DFT results

We ran r²SCAN on trigonal BaSr3Al8 [P3m1] and found that its mean Bader charge (Ba) is 0.95 e, its mean Bader charge (Sr) is 1.23 e and its mean Bader charge (Al) is -0.58 e.
When TlAlF4 [P4/mmm] is calculated with r²SCAN, the mean Bader charge (Tl) is 0.90 e, the mean Bader charge (Al) is 2.65 e and the mean Bader charge (F) is -0.89 e.
When Au6Zn [P4/mmm] is calculated with r²SCAN, the mean Bader charge (Au) is -0.12 e and the mean Bader charge (Zn) is 0.73 e.
We ran r2SCAN+U on Li3CrCl6 [R-3] and found that its mean Bader charge (Li) is 0.92 e, its mean Bader charge (Cr) is 1.68 e and its mean Bader charge (Cl) is -0.74 e.
When monoclinic Mn2I3Cl [C2/m] is calculated with r2SCAN+U+rVV10, the mean Bader charge (Mn) is 1.28 e, the mean Bader charge (I) is -0.60 e and the mean Bader charge (Cl) is -0.75 e.
When tetragonal TiNb2B2 [P4/mbm] is calculated with r²SCAN, the mean Bader charge (Ti) is 1.11 e, the mean Bader charge (Nb) is 0.84 e and the mean Bader charge (B) is -1.39 e.
We ran r²SCAN on orthorhombic Cu4TeSe5 [Pmmn] and found that its mean Bader charge (Cu) is 0.45 e, its mean Bader charge (Te) is -0.17 e and its mean Bader charge (Se) is -0.32 e.
We ran r²SCAN on cubic Co2GeS4 [Fd-3m] and found that its mean Bader charge (Co) is 0.79 e, its mean Bader charge (Ge) is 1.12 e and its mean Bader charge (S) is -0.68 e.
We ran r²SCAN on orthorhombic ZrTi5Zn6 [Immm] and found that its mean Bader charge (Zr) is 1.08 e, its mean Bader charge (Ti) is 1.08 e and its mean Bader charge (Zn) is -1.08 e.
We ran r²SCAN on hexagonal Nb4AuC2S [P-6m2] and found that its mean Bader charge (Nb) is 1.54 e, its mean Bader charge (Au) is -1.10 e, its mean Bader charge (C) is -1.90 e and its mean Bader charge (S) is -1.27 e.
We ran r²SCAN on Y3Sc4 [Immm] and found that its mean Bader charge (Y) is 0.48 e and its mean Bader charge (Sc) is -0.36 e.
When monoclinic Rb2KInCl6 [P2_1/c] is calculated with r2SCAN+rVV10, the mean Bader charge (Rb) is 0.88 e, the mean Bader charge (K) is 0.85 e, the mean Bader charge (In) is 1.76 e and the mean Bader charge (Cl) is -0.73 e.
We ran r²SCAN on Cu3Au-type Ag3Au and found that its mean Bader charge (Ag) is 0.12 e and its mean Bader charge (Au) is -0.36 e.
When hexagonal Y2TaB6 [P6/mmm] is calculated with r²SCAN, the mean Bader charge (Y) is 1.61 e, the mean Bader charge (Ta) is 1.39 e and the mean Bader charge (B) is -0.77 e.
We ran r2SCAN+rVV10 on RbK3ZnSb2 [P63/mmc] and found that its mean Bader charge (Rb) is 0.74 e, its mean Bader charge (K) is 0.75 e, its mean Bader charge (Zn) is -0.11 e and its mean Bader charge (Sb) is -1.43 e.
When monoclinic Ag2PtI5 [Cm] is calculated with r2SCAN+rVV10, the mean Bader charge (Ag) is 0.37 e, the mean Bader charge (Pt) is 0.06 e and the mean Bader charge (I) is -0.16 e.
We ran r2SCAN+U on triclinic NaTiSi2O6 [P-1] and found that its mean Bader charge (Na) is 0.89 e, its mean Bader charge (Ti) is 2.11 e, its mean Bader charge (Si) is 3.33 e and its mean Bader charge (O) is -1.61 e.
When BaPdCuAl5 [Imm2] is calculated with r²SCAN, the mean Bader charge (Ba) is 1.16 e, the mean Bader charge (Pd) is -3.42 e, the mean Bader charge (Cu) is -2.50 e and the mean Bader charge (Al) is 0.95 e.
We ran r2SCAN+U on CoMn4O8 [C2/m] and found that its mean Bader charge (Co) is 1.46 e, its mean Bader charge (Mn) is 1.85 e and its mean Bader charge (O) is -1.11 e.
We ran r²SCAN on tetragonal ScPd5Si [P4/mmm] and found that its mean Bader charge (Sc) is 1.67 e, its mean Bader charge (Pd) is -0.53 e and its mean Bader charge (Si) is 0.97 e.
When monoclinic Ba2GeBi2 [P2_1/c] is calculated with r2SCAN+rVV10, the mean Bader charge (Ba) is 1.27 e, the mean Bader charge (Ge) is -0.34 e and the mean Bader charge (Bi) is -1.10 e.
When triclinic Cr4Al11 [P-1] is calculated with r²SCAN, the mean Bader charge (Cr) is -0.95 e and the mean Bader charge (Al) is 0.34 e.
When cubic TiCu4Au [F-43m] is calculated with r²SCAN, the mean Bader charge (Ti) is 1.53 e, the mean Bader charge (Cu) is -0.17 e and the mean Bader charge (Au) is -0.85 e.
We ran r²SCAN on hexagonal La2Mg6Ga3 [P-62m] and found that its mean Bader charge (La) is 1.36 e and its mean Bader charge (Ga) is -2.90 e.
We ran r²SCAN on Ra2InSbO6 [Fm-3m] and found that its mean Bader charge (Ra) is 1.62 e, its mean Bader charge (In) is 2.01 e, its mean Bader charge (Sb) is 3.02 e and its mean Bader charge (O) is -1.38 e.
When Na3Ba2SrBiSb2 [Amm2] is calculated with r2SCAN+rVV10, the mean Bader charge (Na) is 0.77 e, the mean Bader charge (Ba) is 1.24 e, the mean Bader charge (Sr) is 1.38 e, the mean Bader charge (Bi) is -2.09 e and the mean Bader charge (Sb) is -2.04 e.
When tetragonal Sc2MgRh4In [P4/mmm] is calculated with r²SCAN, the mean Bader charge (Sc) is 1.59 e, the mean Bader charge (Mg) is 1.58 e, the mean Bader charge (Rh) is -1.30 e and the mean Bader charge (In) is 0.44 e.
When monoclinic Ca5Au6Si4 [Cm] is calculated with r²SCAN, the mean Bader charge (Ca) is 1.42 e, the mean Bader charge (Au) is -1.11 e and the mean Bader charge (Si) is -0.11 e.
We ran r2SCAN+U on monoclinic Li2V2(PO4)3 [P2_1/c] and found that its mean Bader charge (Li) is 0.91 e, its mean Bader charge (V) is 2.21 e, its mean Bader charge (P) is 3.91 e and its mean Bader charge (O) is -1.50 e.
When triclinic C13H14AgF3N2O5S [P-1] is calculated with r2SCAN+rVV10, the mean Bader charge (Ag) is 0.62 e, the mean Bader charge (C) is 0.45 e, the mean Bader charge (O) is -1.30 e, the mean Bader charge (N) is -1.31 e, the mean Bader charge (H) is 0.08 e and the mean Bader charge (S) is 3.52 e.
We ran r²SCAN on monoclinic CaPdGa11 [C2/m] and found that its mean Bader charge (Ca) is 1.41 e, its mean Bader charge (Pd) is -0.72 e and its mean Bader charge (Ga) is -0.06 e.
We ran r²SCAN on AgRuO3 [R-3c] and found that its mean Bader charge (Ag) is 0.79 e, its mean Bader charge (Ru) is 2.07 e and its mean Bader charge (O) is -0.95 e.